First-principles data

amorphous InGaZnO₄, H atom (neighbours In at 1.84 Å (which has 4 O), In at 2.00 Å (4 O); nearest O at 2.65 and 2.74 Å) at an O vacancy holding one H (charge +1; as H on metal; the missing O was bonded to 2 In and 1 Zn; nearest metals In at 2.0 Å, In at 2.2 Å, Zn at 2.6 Å, Ga at 3.4 Å and Ga at 3.6 Å) by LAK on r2SCAN geometries (remark: such values missed their lab check, which had only other elements; a learned potential made the glass; includes a lasting rearrangement of the glass) => quadrupole coupling C_Q of ²H 0.046 MHz, field-gradient asymmetry η 0.66